Computed values

We ran r2SCAN molecular dynamics on the recoil ejection of GeF from the surface of germanium (100) (clean p(2×2) asymmetric-dimer starting surface, HF uptake 1.6 nm⁻²) (6.676 eV of recoil energy imparted along the outward normal to the entire GeF moiety, attached via 3 Ge–Ge bonds with its Ge lying 1.68 Å beneath the topmost atom, 1.28 nm² simulation cell, 0 K, single run) and found that its net restoring force F acting on the recoiling GeF at 14.8 fs is 2.65 eV/Å, its net restoring force F acting on the recoiling GeF at 29.8 fs is 3.14 eV/Å, its net restoring force F acting on the recoiling GeF at 47.8 fs is 1.64 eV/Å, its net restoring force F acting on the recoiling GeF at 67.3 fs is 1.15 eV/Å, its net restoring force F acting on the recoiling GeF at 89.8 fs is 1.10 eV/Å and its net restoring force F acting on the recoiling GeF at 115.3 fs is 0.98 eV/Å.